DFT results

Within r²SCAN, monoclinic Be2Mg2Se3S in Cm (remark: without LO-TO splitting) is found to have a highest zone-center phonon of 514 cm-1. tetragonal NaHS in I4mm was studied in LDA, where its volume equals 17.1 Å³/atom. rhombohedral V6Mo in R-3 was studied in MACE-MPA-0 (machine-learned potential), where its elastic constant C44 equals 61.16 GPa, its Poisson's ratio (Hill average) equals 0.409, its longitudinal speed of sound in a polycrystal equals 5.912 km/s, its transverse speed of sound in a polycrystal equals 2.325 km/s and its elastic Debye temperature equals 327.8 K. Within PBEsol, orthorhombic Ti3CoIr2Al6 in Cmmm is found to have a lowest optical phonon at the zone centre (negative if imaginary) of 101.1 cm⁻¹.